First-principles data

Q: What does an independent-particle absorption spectrum (r2SCAN+rVV10, shifted to HSE06's gap) give for Zn4Ga2Te5 (I41/amd) (gap: HSE06, wavelength: 918, thickness: 500)?
A: The theoretical offset of the absorption edge above Eg is 0.80 eV, the refractive index at a wavelength of 918 nm is 3.10 and the birefringence at 918 nm is 0.079.

Q: What does r2SCAN give for orthorhombic Ba3Ta2O5N2 (Cmc21) (gap: own, wavelength: 589, thickness: 500)?
A: The theoretical offset of the absorption edge above Eg is 0.00 eV, the theoretical Kane energy EP of the lowest direct interband transition is 1.24 eV, the refractive index at a wavelength of 589 nm is 2.44 and the birefringence at 589 nm is 0.360.

Q: What does an independent-particle absorption spectrum (r2SCAN, shifted to HSE06's gap) give for monoclinic lutetium copper oxide Lu2Cu4O5 (P21/m)?
A: The theoretical offset of the absorption edge above Eg is 0.75 eV, the birefringence at 589 nm is 0.071 and the refractive index at a wavelength of 589 nm is 2.36.

Q: What does an independent-particle absorption spectrum (r2SCAN+U, shifted to HSE06's gap) give for YMoO3 (Pnma) (gap: HSE06, wavelength: 633, thickness: 200)?
A: The theoretical offset of the absorption edge above Eg is 0.30 eV, the refractive index at a wavelength of 633 nm is 2.34 and the birefringence at 633 nm is 0.101.